Simulation summary

Formula, Symmetry, Functional, Result
Pr-Pd-Zn compound PrPdZn, "P-62m, #189", DFT-r2SCAN, mean Bader charge (Pr) 1.45 e; mean Bader charge (Pd) -1.26 e; mean Bader charge (Zn) -0.19 e
ordered Sr1.5Ca3.5Pd2, "C2/m, #12", DFT-r2SCAN, mean Bader charge (Sr) 1.17 e; mean Bader charge (Ca) 0.97 e; mean Bader charge (Pd) -2.57 e
MgAgP, P63/mmc, DFT-r2SCAN, mean Bader charge (Mg) 1.67 e; mean Bader charge (Ag) -0.34 e; mean Bader charge (P) -1.34 e
C4H11GaN2S2, "P2_1/c, #14", r2SCAN+rVV10, mean Bader charge (N) -1.12 e; mean Bader charge (H) 0.16 e; mean Bader charge (Ga) 1.31 e; mean Bader charge (C) 0.30 e; mean Bader charge (S) -1.03 e
YH2Br, "P-3m1, #164", r2SCAN+rVV10, mean Bader charge (Y) 1.98 e; mean Bader charge (H) -0.65 e; mean Bader charge (Br) -0.67 e
La4SbTe7, "P-4m2, #115", r2SCAN+rVV10, mean Bader charge (La) 1.69 e; mean Bader charge (Sb) -0.45 e; mean Bader charge (Te) -0.90 e
Rb2TcClF5, "I4mm, #107", DFT-r2SCAN, mean Bader charge (Rb) 0.92 e; mean Bader charge (Tc) 2.27 e; mean Bader charge (Cl) -0.59 e; mean Bader charge (F) -0.70 e
Hf3CoNi2Al3, P-62m, DFT-r2SCAN, mean Bader charge (Hf) 1.52 e; mean Bader charge (Co) -3.33 e; mean Bader charge (Ni) -2.40 e; mean Bader charge (Al) 1.20 e
Y-Ag-In compound Y5Ag4In, "P4/mmm, #123", DFT-r2SCAN, mean Bader charge (Y) 1.57 e; mean Bader charge (Ag) -1.59 e; mean Bader charge (In) -1.47 e
MgRhIrO6 (magnesium rhodium iridium oxide), "P-31c, #163", DFT-r2SCAN, mean Bader charge (Mg) 1.75 e; mean Bader charge (Rh) 1.73 e; mean Bader charge (Ir) 2.15 e; mean Bader charge (O) -0.94 e
SrAgPaS4 (strontium silver protactinium sulfide), "Imma, #74", r2SCAN+rVV10, mean Bader charge (Ag) 0.46 e; mean Bader charge (Sr) 1.54 e; mean Bader charge (Pa) 2.35 e; mean Bader charge (S) -1.09 e
Sc-Ir-Pt compound Sc6IrPt5, "Cmmm, #65", DFT-r2SCAN, mean Bader charge (Sc) 1.68 e; mean Bader charge (Ir) -1.75 e; mean Bader charge (Pt) -1.66 e
Na2MnTi2Se6 (sodium manganese titanium selenide), "C2/m, #12", DFT-r2SCAN, mean Bader charge (Na) 0.86 e; mean Bader charge (Mn) 1.19 e; mean Bader charge (Ti) 1.77 e; mean Bader charge (Se) -1.07 e
Mg2Rh12P7 (magnesium rhodium phosphide), "P-6, #174", DFT-r2SCAN, mean Bader charge (Mg) 1.67 e; mean Bader charge (Rh) -0.20 e; mean Bader charge (P) -0.13 e
Tl2SeS4, "C2/m, #12", r2SCAN+rVV10, mean Bader charge (Tl) 0.63 e; mean Bader charge (Se) 0.22 e; mean Bader charge (S) -0.37 e
InHfSe2 (indium hafnium selenide), "R3m, #160", r2SCAN+rVV10, mean Bader charge (In) 0.37 e; mean Bader charge (Hf) 1.95 e; mean Bader charge (Se) -1.16 e
Mg2RuSi (magnesium ruthenium silicide), "P6_3/mmc, #194", DFT-r2SCAN, mean Bader charge (Mg) 1.52 e; mean Bader charge (Ru) -2.77 e; mean Bader charge (Si) -0.27 e
V-Ir compound V3Ir7, "C2/m, #12", DFT-r2SCAN, mean Bader charge (V) 1.35 e; mean Bader charge (Ir) -0.58 e
BaNi2Ge2, I4/mmm, DFT-r2SCAN, mean Bader charge (Ba) 1.30 e; mean Bader charge (Ni) -0.26 e; mean Bader charge (Ge) -0.39 e
ordered Mg2.5Zn0.5Pd2, "P4/mmm, #123", DFT-r2SCAN, mean Bader charge (Mg) 1.58 e; mean Bader charge (Pd) -1.66 e; mean Bader charge (Zn) -1.24 e
Sc-Ni-Au compound Sc5Ni4Au, "P4/mmm, #123", DFT-r2SCAN, mean Bader charge (Sc) 1.51 e; mean Bader charge (Ni) -1.51 e; mean Bader charge (Au) -1.51 e
CuHg2InS4, Pmn21, DFT-r2SCAN, mean Bader charge (Cu) 0.56 e; mean Bader charge (Hg) 0.58 e; mean Bader charge (In) 1.32 e; mean Bader charge (S) -0.76 e
dwornikite (NiSO4·H2O), -, r2SCAN+U, mean Bader charge (Ni) 1.44 e; mean Bader charge (H) 0.66 e; mean Bader charge (S) 4.10 e; mean Bader charge (O) -1.37 e
La2Rh4GaAs3 (lanthanum rhodium gallium arsenide), "P-4m2, #115", DFT-r2SCAN, mean Bader charge (La) 1.59 e; mean Bader charge (Rh) -0.60 e; mean Bader charge (Ga) 0.32 e; mean Bader charge (As) -0.37 e